1. KNaIn2IBr3 [Pm]: TASK electron effective mass 0.85 electron masses
2. PtAg5 [Cmmm]: HSEsol density of states within about 0.2 eV of the Fermi level 0.225 states/eV per atom
3. monoclinic GaInN3Sc [P2/m]: PBEsol (remark: without LO-TO splitting) highest zone-center phonon 640 cm⁻¹
4. CaMg2S3 [Immm]: PBEsol calculated band gap 2.90 eV
5. tetragonal Hg2MgS4Sn [I-42m]: HSE06 calculated band gap 1.17 eV
6. trigonal CdMgSSe [P3m1]: HSE06 calculated smallest direct gap 2.758 eV
7. rhombohedral Pb3Se5Zn2 [R3m], at the lattice parameters of Pb3Zn2S5: rVV10 (remark: without LO-TO splitting) highest zone-center phonon 266 cm⁻¹
8. monoclinic La8SSe11 [Pm]: MACE-MPA-0+D3(BJ) (machine-learned potential) formation energy -2.14 eV per atom